Crystal  Space group  Functional  Result
Ag2CuPSe4  Pmn21  r2SCAN  theoretical density 5.67 g/cm3; formation energy with respect to competing phases 23 meV per atom; atomization energy per atom 3.05 eV/atom
Ag2ZnGa  Pmm2  r²SCAN+rVV10  net spin moment 0.00 μB per atom